Computed values

Compound, Functional, Remark, Result
BaPdS2(110) covered by hexagonal La(0001), r2SCAN+rVV10, this method failed a lab check: work of separation, work of separation 3.12 J/m²
"GaAs1−xSbx (x = 0.875)/InxAl1−xAs (x = 0.875) heterojunction, coherently strained to (001)-oriented GaAs0.125Sb0.875", HSE06 + spin-orbit coupling, -, conduction band offset ΔE_c (positive if lower in GaAs0.125Sb0.875) -0.612 eV; valence band offset ΔE_v (positive if lower in In0.875Al0.125As) 0.582 eV; theoretical band gap E_g of GaAs0.125Sb0.875 0.570 eV; theoretical band gap E_g of In0.875Al0.125As 0.540 eV
"SrSi on Si(001), with segregated S", r2SCAN with HSE06 band edges, this method failed its lab check, n-type barrier height 0.36 eV; p-type barrier height 0.76 eV
I4/mmm MoSi2(001) on Im-3m Nb(110), r2SCAN+rVV10, -, work of separation 4.40 J/m²; shortest distance across the interface 2.41 Å; work function of MoSi2 minus that of Nb -0.09 eV
Y/H-terminated diamond(111), r²SCAN, -, interfacial energy 0.01 J/m²
GaP(110)/ThSe2(100) heterointerface, r2SCAN+rVV10 with HSE06 band edges, -, valence band offset ΔE_v (positive if lower in ThSe2) -0.21 eV; conduction band offset ΔE_c (positive if lower in ThSe2) 0.95 eV
Cmc21 Si2N2O(110) on R-3c ScBO3(10-11), r2SCAN+rVV10, -, work of separation 2.06 J/m²; shortest distance across the interface 1.61 Å; interface dipole potential step ΔV 0.99 eV
β-gallia-type Ga2O3(010)/Mo(110) interface, r2SCAN+rVV10, the interface didn't stay intact, film–substrate separation 1.21 Å
"β-(AlxGa1−x)2O3 (x = 0.25)/β-Al0.75In0.5Ga0.75O3 heterojunction, coherently strained to (−201)-oriented β-Ga2O3", a dielectric-dependent hybrid + spin-orbit coupling, -, conduction band offset ΔE_c (positive if lower in β-Al0.5Ga1.5O3) -0.129 eV; theoretical band gap E_g of β-Al0.5Ga1.5O3 5.409 eV; theoretical band gap E_g of β-Al0.75In0.5Ga0.75O3 4.969 eV
Im-3m Cr(110) on P-4m2 AlInP2(100) [zincblende (110)], r2SCAN+rVV10, this method failed a lab check: work of separation, work of separation 2.96 J/m²
trigonal SiO2(01-11) covered by BaMg2Sb2(0001), r2SCAN+rVV10, -, shortest distance across the interface 1.84 Å
P63/mmc Be(0001) on Ima2 Sr2In2O5(100), r2SCAN+rVV10 with HSE06 band edges, this method failed a lab check: a barrier's change between two metals on one substrate, n-type barrier height 1.14 eV; p-type barrier height 1.16 eV
Zn(0001)–single-layer Bi2Se3 interface, r2SCAN+rVV10 with HSE06 band edges, "this method failed a lab check: a barrier's change between two contacts, against spectra", p-type barrier height 1.656 eV
Zr3Au/Si(001), r²SCAN, -, interfacial energy -0.45 J/m²
ErPt3/β-Ga2O3(001), r²SCAN, -, interfacial energy 0.42 J/m²
SrZn2As2(0001)/RbErS2(0001) heterointerface, r2SCAN+rVV10 with HSE06 band edges, 4f levels left out, valence band offset ΔE_v (positive if lower in RbErS2) -0.78 eV; conduction band offset ΔE_c (positive if lower in RbErS2) -2.86 eV